Calculated properties

Compound	System	Method	Remark	Result
Ge(111), with one H on each top Ge atom	reaction Ge-H* + MoO2Cl2 → Ge-MoO2Cl* + HCl (ligand exchange on a hydrogen-ended surface), 1.25 nm² cell	transition-state theory on r2SCAN+rVV10	not checked against measurements	base-10 logarithm of the per-site rate (s⁻¹, per free site) of barrier crossing from the gas at 1 Torr and 100 °C -10.4; base-10 logarithm of the per-site rate (s⁻¹, per free site) of barrier crossing from the gas at 1 Torr and 200 °C -7.9; base-10 logarithm of the per-site rate (s⁻¹, per free site) of barrier crossing from the gas at 1 Torr and 300 °C -6.3; base-10 logarithm of the per-site rate (s⁻¹, per free site) of barrier crossing from the gas at 1 Torr and 400 °C -5.1; lg(k/s⁻¹), adsorbed state → TS, at 100 °C -2.4; lg(k/s⁻¹), adsorbed state → TS, at 200 °C 0.8
hydroxylated (0001) surface of α-quartz SiO2 with 9.7 geminal Si-OH groups per nm²	etch step (*O)Si(OH)3 + H2O(g) → *OH + Si(OH)4(g) (H2O breaking the last Si-O back bond; once the site has reacted with 1 H2O), 1.44 nm² surface cell	transition-state theory on rev-vdW-DF2//r2SCAN+rVV10	r2SCAN+rVV10 missed its lab check on barriers; a higher saddle may lie on the way; the products lie above the transition state	log10 reaction rate (s⁻¹ per free site, from gas, 1 Torr, 25 °C) -11.0; log10 reaction rate (s⁻¹ per free site, from gas, 1 Torr, 250 °C) -5.7; log10 reaction rate (s⁻¹ per free site, from gas, 1 Torr, 600 °C) -2.9; log₁₀[k(25 °C)/s⁻¹] for reaction from the adsorbed complex -9.9; log₁₀[k(250 °C)/s⁻¹] for reaction from the adsorbed complex -0.4; log₁₀[k(600 °C)/s⁻¹] for reaction from the adsorbed complex 4.5
chlorine-passivated silicon (001) 2×1 surface having SB steps with rebonded edge atoms	reaction SiH4(g) + Cl* → SiH3* + HCl(g) (exchange with a surface group; the two bonds swap partners) at a surface Si atom that is rebonded to a step, 4.73 nm² surface cell	transition-state theory on rev-vdW-DF2//r2SCAN+rVV10	not checked against measurements	base-10 logarithm of the per-site rate (s⁻¹, per free site) of barrier crossing from the gas at 1 Torr and 400 °C -8.0; base-10 logarithm of the per-site rate (s⁻¹, per free site) of barrier crossing from the gas at 1 Torr and 600 °C -5.3; base-10 logarithm of the per-site rate (s⁻¹, per free site) of barrier crossing from the gas at 1 Torr and 800 °C -3.6; base-10 logarithm of the per-site rate (s⁻¹, per free site) of barrier crossing from the gas at 1 Torr and 1000 °C -2.3; lg(k/s⁻¹), adsorbed state → TS, at 400 °C -0.2
otherwise adsorbate-free AlAs(110) surface	reaction PH3(g) + CH3* → PH2* + CH4(g) (exchange with a surface group; the molecule's H atom bonds to the surface group's C atom, and the rest of the molecule stays on the surface) at a surface Al atom, H bonded to a neighbouring As, A = 1.36 nm² per cell	transition-state theory on RPBE//r2SCAN+rVV10	not checked against measurements	base-10 logarithm of the per-site rate (s⁻¹, per free site) of barrier crossing from the gas at 1 Torr and 400 °C -3.7; base-10 logarithm of the per-site rate (s⁻¹, per free site) of barrier crossing from the gas at 1 Torr and 550 °C -2.7; base-10 logarithm of the per-site rate (s⁻¹, per free site) of barrier crossing from the gas at 1 Torr and 700 °C -1.9; lg(k/s⁻¹), adsorbed state → TS, at 400 °C 3.7; lg(k/s⁻¹), adsorbed state → TS, at 550 °C 5.2; lg(k/s⁻¹), adsorbed state → TS, at 700 °C 6.2
4H-SiC(0001) with a single hydrogen atom chemisorbed on each first-layer Si atom	etch step (*C)2SiH2 + H(g) → (*C)SiH3 + *C• (H• breaking the Si-C back bond, from the Si side; once the site has reacted with 1 H2), 0.98 nm² surface cell	transition-state theory on rev-vdW-DF2//r2SCAN+rVV10	r2SCAN+rVV10 missed its lab check on barriers; a lower path may exist; on the hexagonally stacked one of this polytype's two terraces; semilocal DFT tends to lower or remove radicals' barriers	log10 reaction rate (s⁻¹ per free site, from gas, 1 Torr, 25 °C) 5.4; log10 reaction rate (s⁻¹ per free site, from gas, 1 Torr, 250 °C) 5.3; log10 reaction rate (s⁻¹ per free site, from gas, 1 Torr, 600 °C) 5.4
Si0.5Ge0.5(100)-(2×1) surface, each dimer atom capped by one F	etch step F2(g) → F (on its neighbour Si and a further Si) + F (on its neighbour Si), with the surface's Si-Si parted (the first reaction of F2 near the Ge-Si dimer bond of (*Si)2(*SiF)GeF), initial Ge site coordination: 1 F at 1.74 Å + 3 Si at 2.40/2.41/2.46 Å, A_cell = 1.22 nm²	transition-state theory on r2SCAN+rVV10	this method missed its lab check on barriers; another bond may react more easily; one random arrangement of the alloy; the saddle may be that of another motion	log10 of the rate per empty site in s⁻¹ for gas-phase reactant at 1 Torr crossing the barrier at 250 °C 4.7; log10 of the rate per empty site in s⁻¹ for gas-phase reactant at 1 Torr crossing the barrier at 600 °C 4.3
amorphous Si3N4 with 4.3 NH2 and 4.3 NH per nm²	etch step (*N)3Si(NH2) + H2O(g) → (*N)2Si(NH2)(OH) + *NH (H2O breaking the Si-N back bond), at the Si that starts bonded to N at 1.72, N at 1.75, N at 1.77 and N at 1.77 Å, whose 1.77 Å bond breaks, 1.16 nm² cell	transition-state theory on rev-vdW-DF2//r2SCAN+rVV10	r2SCAN+rVV10 missed its lab check on barriers; a lower path may exist; its edge-sharing tetrahedra may be unusually reactive; one patch of a glass that a learned potential made; one site of one small amorphous model; the surface is metastable, as it has a lower form	log10 reaction rate (s⁻¹ per free site, from gas, 1 Torr, 25 °C) -25.9; log10 reaction rate (s⁻¹ per free site, from gas, 1 Torr, 250 °C) -14.2; log10 reaction rate (s⁻¹ per free site, from gas, 1 Torr, 600 °C) -7.9; log₁₀[k(25 °C)/s⁻¹] for reaction from the adsorbed complex -25.2; log₁₀[k(250 °C)/s⁻¹] for reaction from the adsorbed complex -9.3; log₁₀[k(600 °C)/s⁻¹] for reaction from the adsorbed complex -0.9
fluorinated (0001)-oriented alpha-phase Al2O3, fluorine areal density 15.3×10¹⁴ cm⁻²	ligand transfer F* + SiCl3(CH3) → Cl* + SiFCl2(CH3), which hands Cl to a top Al atom (originally bonded to 3 O and 3 F), 1.37 nm² surface cell	transition-state theory on rev-vdW-DF2//r2SCAN+rVV10	r2SCAN+rVV10 missed its lab check on barriers; a higher saddle may lie on the way; a surface atom is also pulled from its site	log10 of the rate per empty site in s⁻¹ for gas-phase reactant at 1 Torr crossing the barrier at 150 °C -28.8; log10 of the rate per empty site in s⁻¹ for gas-phase reactant at 1 Torr crossing the barrier at 250 °C -23.0; log10 of the rate per empty site in s⁻¹ for gas-phase reactant at 1 Torr crossing the barrier at 350 °C -19.0; log10 of the rate coefficient in s⁻¹ for crossing the activation barrier from the adsorbed state, 150 °C -20.3; log10 of the rate coefficient in s⁻¹ for crossing the activation barrier from the adsorbed state, 250 °C -14.0; log10 of the rate coefficient in s⁻¹ for crossing the activation barrier from the adsorbed state, 350 °C -9.8